{"compound": "Cd2SeTe", "space_group": "R3m", "system": "-3% biaxial strain in the (0001) plane", "method": "DFT-PBEsol", "remark": "doubtful: the gap is so narrow that the bands may be crossed or inverted", "calculated E_g (direct) [eV]": 0.024}
{"compound": "Cd3HgSe4", "space_group": "Pm, No. 6", "method": "PBE+D4", "calculated E_g (direct) [eV]": 0.164}